[hybrid DFT (HSE06)] B2LaNRh2 in #139, Vac_Rh⁰ center, 30-atom cell: density of states within about 0.4 eV of the Fermi level = 0.188 states/eV per atom
[r2SCAN-L] Au12Cr2Mo in #87: density of states within about 0.4 eV of the Fermi level = 0.556 states/eV per atom, spin polarisation near the Fermi level = 44.76 %, largest spin moment on one atom = 3.757 μB
[hybrid DFT (HSE06)] ordered Ta1.25Nb0.75C in #8, Vac_Ta⁰ center (site 2 of 5), 36-atom cell: density of states within about 0.4 eV of the Fermi level = 0.288 states/eV per atom
[DFT (PBEsol)] IrOTi3 in #63, Mn_Ir center, 1 in 6: density of states within about 0.4 eV of the Fermi level = 0.647 states/eV per atom